Simulation summary

compound; symmetry; method; result
monoclinic YIn5Bi2O14; C2/m, No. 12; r2SCAN; "mean Y–neighbor distance (7 nearest neighbors) 2.442 Å; mean In–neighbor distance (7 nearest neighbors) 2.291 Å"
YScGeO5; C2/c; r2SCAN; mean Y–neighbor distance (7 nearest neighbors) 2.444 Å